{"formula": "CH3C(CH)OH(a) → CH3C(CH)O(a) + H(a) on RuAl(110)-Al/Ru", "xc": "optB88-vdW//rev-vdW-DF2", "remark": "not checked against measurements", "reaction energy with each species adsorbed separately [eV]": -0.87}
{"formula": "clean p(2×2)-reconstructed Si0.5Ge0.5(100) surface with asymmetric dimers", "case": "Cl atom (bonded to Mo) of intact adsorbed MoO2Cl2, coverage 0.82 per nm²", "xc": "PBEsol ΔSCF on r²SCAN+rVV10 geometries", "remark": "not checked against measurements; one random arrangement of the alloy; at best metastable, as a reacted form is lower; less sure, as electrons probably drifted into a level that the hole pulls down", "Cl 2p3/2 binding energy shift relative to Cl bonded to Mo in gas-phase MoO2Cl2 [eV]": -3.20}
{"formula": "wurtzite AlN", "sg": "P63mc", "case": "antimony dopant on a nitrogen site, charge +3, spin 3/2, about C3v symmetry, nucleus: Al with 4 N at 1.87 to 1.98 Å, 1 Sb at 2.54 Å and 3 Al at 2.55 Å, 2.54 Å from the atom with the most spin", "xc": "PBEsol on HSE06 geometries", "remark": "the ground state is unsure", "aluminum-27 nuclear quadrupole coupling eQV_zz/h [MHz]": 7.74, "local spin population from Voronoi analysis [electrons]": 0.046}
{"formula": "the reaction Ni(iPr-dad)2* → Ni(iPr-dad)* + iPr-dad* on Al-terminated Ni2Al3(10-11)", "case": "iPr-dad: 1,4-diisopropyl-1,4-diazabutadiene", "xc": "optB88-vdW//rev-vdW-DF2", "remark": "the same calculation in rev-vdW-DF2 missed its lab check; the path may rise further; only an estimate, as no saddle converged", "transition-state energy relative to the adsorbed reactant [eV]": 1.10, "ETS − E(gas-phase reactant) [eV]": -1.67}